Computed values

r²SCAN gives rhombohedral Ag4CuBr5 (R3m) (remark: with a line 95% as strong at 131 cm⁻¹) a strongest IR peak position of 94 cm^-1.

r2SCAN+U predicts that rhombohedral MgCrF6 (R-3) has a strongest IR peak position of 598 cm^-1, an integrated molar absorption coefficient of the strongest IR line of 1380 km/mol per formula unit, a ΣI_IR/V (all modes) of 33.80 km/mol per Å³, a strongest IR peak intensity normalized to the sum of all IR intensities of 43 % and a highest zone-centre vibrational wavenumber excluding the longitudinal-optical (LO) shift of 654 cm^-1.